First-principles data

PBEsol with spin–orbit coupling + Landauer transport run on molybdenum at a coherent Σ3 (111)[1-10] twin boundary in face-centered cubic iridium, substitutional solute on the Ir site, 5.21 atoms nm⁻² (remark: the same calculation in r2SCAN missed its lab check on pure metals' clean boundaries; may not be converged) finished: segregation-induced change in GB specific resistance = 0.287 fΩ m², area-specific resistance = 0.424 fΩ m², mean electron reflectance = 43.5 %, areal Landauer conductance = 1.026 ×10¹⁵ S/m²
LAK + Landauer transport run on substitutional Ru on the Al sublattice at the (211) twin boundary of θ-CuAl2, segregant areal density 1.36 nm^-2 (remark: the same calculation in r2SCAN missed its lab check on pure metals' clean boundaries; may include another fault beside the boundary; may not be converged) finished: segregation-induced change in GB specific resistance = 0.157 fΩ m², area-specific resistance = 1.11 fΩ m², mean electron reflectance = 50.7 %, areal Landauer conductance = 0.4592 ×10¹⁵ S/m²
PBEsol + Landauer transport run on P-decorated Σ11 (332)[1-10] STGB of FCC Cu, substitutional solute on the Cu site, 3.34 atoms nm⁻² (remark: the same calculation in r2SCAN missed its lab check on pure metals' clean boundaries; may not be converged) finished: segregation-induced change in GB specific resistance = 0.174 fΩ m², area-specific resistance = 0.356 fΩ m², mean electron reflectance = 28.6 %, areal Landauer conductance = 0.8020 ×10¹⁵ S/m²
r2SCAN + Landauer transport run on Ag_Al substitution at the Σ3 (111)[1-10] STGB in CsCl-type RuAl, segregant areal density 3.24 nm^-2 (remark: this method missed its lab check on pure metals' clean boundaries; may not be converged) finished: segregation-induced change in GB specific resistance = -0.41 fΩ m², area-specific resistance = 1.09 fΩ m², mean electron reflectance = 60.3 %, areal Landauer conductance = 0.5511 ×10¹⁵ S/m²